Manganese on the iridium site (Mn_Ir) in D019 Ir₃Mo (1 in 18) was studied in PET-OMat-S (machine-learned potential), where its substitution energy E_sub equals 0.09 eV.
Iridium on the cobalt site (Ir_Co) in PdPtCoV [No. 119] (1 in 8) was studied in BEEF-vdW (remark: doubtful: it includes the strain energy of another functional's geometry), where its substitution energy E_sub equals -0.26 eV.
Within PBEsol, zinc on the silver site (Zn_Ag) in Sn₂AuCu₄Ag [No. 38] (1 in 4) is found to have a substitution energy E_sub of -0.11 eV.
Within LDA, antimony on the tellurium site (Sb_Te) (site 4 of 4) in Zn₃HgTe₄ [No. 160] (1 in 16) (remark: doubtful: it includes the strain energy of another functional's geometry) is found to have a substitution energy E_sub of 1.25 eV.
Mercury on the gallium site (Hg_Ga) in GaCu₃Mg₂ [No. 194] (1 in 6) was studied in LDA (remark: doubtful: it includes the strain energy of another functional's geometry), where its substitution energy E_sub equals 0.19 eV.
S substituting for P (4-fold site) in RbZn4P3 [R-3m] (1 in 12) was studied in vdW-DF-cx (remark: doubtful: it includes the strain energy of another functional's geometry), where its substitution energy E_sub equals -1.12 eV.
Within PBEsol, antimony on the tin site (Sb_Sn) in Sn₂La₂Sr [No. 127] (1 in 12) is found to have a substitution energy E_sub of -0.79 eV.
Within r2SCAN+D3(BJ), lead on the antimony site (Pb_Sb) in SbAsS₃ [No. 62] (1 in 8) (remark: doubtful: the cells may differ in a second way, such as a distortion that only some of them made, so their differences needn't come from the stated change) is found to have a substitution energy E_sub of -0.14 eV.
Within r2SCAN+SOC, Na substituting for Ca in SrCaGaSi [Amm2] (1 in 7) (remark: doubtful: it includes the strain energy of another functional's geometry) is found to have a substitution energy E_sub of 1.06 eV.
Sb substituting for S in Cu3AsS4 [P-43m] (1 in 16) was studied in PET-OMAD-S (machine-learned potential) (remark: doubtful: the cell isn't fully relaxed), where its substitution energy E_sub equals 1.16 eV.
Fluorine on the sulfur site (F_S) (site 3 of 3) in enargite-type Cu₃SbS₄ (1 in 16) was studied in HSE06 (remark: doubtful: it includes the strain energy of another functional's geometry), where its substitution energy E_sub equals -1.33 eV.
Selenium on the antimony site (Se_Sb) in rhombohedral diantimony tritelluride (1 in 14) was studied in HSE06+D3(BJ), where its substitution energy E_sub equals 1.31 eV.
Silicon on the vanadium site (Si_V) in B2 RuV (1 in 16) was studied in PBEsol, where its substitution energy E_sub equals -1.92 eV.
Within HSE06, tin on the magnesium site (Sn_Mg) in CuAu₃Mg [No. 15] (1 in 6) is found to have a substitution energy E_sub of 1.14 eV.
Titanium on the arsenic site (Ti_As) in ZrBaAs₂O₈ [No. 147] (1 in 6) was studied in PBEsol, where its substitution energy E_sub equals -2.69 eV.
Carbon on the nitrogen site (C_N) (6-fold site) in HfZnN₂ [No. 156] (1 in 18) was studied in PET-OMat-S+D3(BJ) (machine-learned potential), where its substitution energy E_sub equals 2.77 eV.
Pb substituting for Ga in Mg14InGa [P4/mmm] (1 in 4) was studied in r2SCAN, where its substitution energy E_sub equals -0.05 eV.
Cu substituting for Nb in Nb3In [Pm-3n] (1 in 24) was studied in PBEsol, where its substitution energy E_sub equals 0.32 eV.
Ni substituting for Pd in PdAl5 [I4/mcm] (1 in 8) was studied in PBEsol, where its substitution energy E_sub equals 0.44 eV.
Phosphorus on the sulfur site (P_S) (site 7 of 9) in Zr₂Hf₃S₉Se [No. 156] (1 in 27) was studied in rVV10 (remark: doubtful), where its substitution energy E_sub equals 2.76 eV.
Within LDA, arsenic on the nitrogen site (As_N) (site 2 of 3) in Zr₂Hf₄CN₅ [No. 12] (1 in 15) (remark: doubtful: it includes the strain energy of another functional's geometry) is found to have a substitution energy E_sub of 6.02 eV.
Within SevenNet-0 (machine-learned potential), Ti substituting for Bi in Bi4Si3O12 [I-43d] (1 in 8) is found to have a substitution energy E_sub of -3.57 eV.
Within HSE06, Sc substituting for Ti in TiTa2W5 [I4/mmm] (1 in 4) is found to have a substitution energy E_sub of 1.48 eV.
Nitrogen on the carbon site (N_C) in SnZrScC [No. 187] (1 in 8) was studied in r2SCAN+D3(BJ), where its substitution energy E_sub equals -2.20 eV.